{"formula": "Ir", "sg": "Fm-3m", "case": "cleavage fracture on a (111) plane decorated with S_Ir substitutional defects, 3.91 S per nm² or 1 per 4 primitive cells of the plane, neutral cell, cut between atomic planes 2.22 Å apart", "xc": "RPBE on rescaled r2SCAN geometries", "remark": "not checked against measurements", "change in rigid work of separation per S atom relative to the pure crystal [eV]": -1.51, "critical stress σc for rigid cleavage, estimated at the r²SCAN peak-stress opening [GPa]": 28.8, "estimated change in peak cohesive stress (σ_max − σ_max,pure)/σ_max,pure at the r2SCAN peak-traction opening [%]": -22.7}